First-principles data

According to HSE06, the (100) BaGe<sub>2</sub>PdSi surface [I4mm, #107] (4.5 Å thick layer) (remark: doubtful: it includes the strain energy of another functional's geometry) has a surface energy of 0.8 J/m2.
According to HSE06, the (110) CHf<sub>3</sub>Si surface [Cmcm, #63] (13.0 Å thick layer) (remark: doubtful: it includes the strain energy of another functional's geometry) has a surface energy of 2.6 J/m2.
At the PET-OMAD-S (machine-learned potential) level, the (010) Al<sub>2</sub>GaInP<sub>2</sub>Sb<sub>2</sub> surface [Cm, #8] (6.2 Å thick layer) shows a surface energy of 0.6 J/m2.
At the WC level, the (010) Al<sub>3</sub>Au<sub>2</sub>Hf<sub>2</sub>IrZr surface [Amm2, #38] (17.5 Å thick layer) (remark: doubtful: it includes the strain energy of another functional's geometry) shows a surface energy of 2.1 J/m2.
At the r2SCAN+SOC level, the (11-20) ordered K<sub>1.5</sub>Na<sub>1.5</sub>Bi surface [P3m1, #156] (5.6 Å thick layer) (remark: doubtful: it includes the strain energy of another functional's geometry) shows a surface energy of 0.2 J/m2.
At the PET-OMat-S (machine-learned potential) level, the (10-10) surface of Sc3RuCo2Sn3 [P-62m] (19.2 Å film) shows a surface energy of 1.3 J/m2.
According to HSE06, the (001) surface of FeCo4Ni4 [I4/mmm] (5.2 Å film) (remark: doubtful: it includes the strain energy of another functional's geometry) has a surface energy of 1.7 J/m2.
According to r2SCAN, the (100) surface of CdIn2GeAs4 [I-42m] (6.0 Å film) has a surface energy of 0.8 J/m2.
At the r2SCAN level, the (001) Br<sub>4</sub>HgPb<sub>2</sub> surface [C2/m, #12] (14.4 Å thick layer) shows a surface energy of 0.1 J/m2.
At the r2SCAN+SOC level, the (010) Hf<sub>3</sub>Pt<sub>2</sub>Sc surface [Pmc2<sub>1</sub>, #26] (8.1 Å thick layer) (remark: doubtful: it includes the strain energy of another functional's geometry) shows a surface energy of 2.1 J/m2.
According to HSE06, the (101) surface of Sc4ZrAg [P4/mmm] (9.3 Å film) (remark: doubtful: it includes the strain energy of another functional's geometry) has a surface energy of 1.4 J/m2.
At the SOGGA level, the (100) ScSiZr surface [P4/nmm, #129] (4.0 Å thick layer) (remark: doubtful: it includes the strain energy of another functional's geometry) shows a surface energy of 1.7 J/m2.